{"compound": "SrGeI4", "space_group": "C2/m", "method": "r2SCAN+rVV10 shifted to the HSE06 gap", "onset of direct absorption at 1 per μm [eV]": 3.25, "computed onset above band gap [eV]": 0.29, "onset of direct absorption at 10 per μm [eV]": 3.64, "direct absorption at 589 nm [per μm]": 0.00, "efficiency of an ideal solar cell 0.5 μm thick by direct absorption [%]": 2.3}
{"compound": "YZrNi2", "space_group": "Amm2", "method": "r2SCAN", "absorption of a small sphere in water (400 to 700 nm) [μm²/μm³]": 15, "absorption of a small sphere in water (700 to 1350 nm) [μm²/μm³]": 5.3}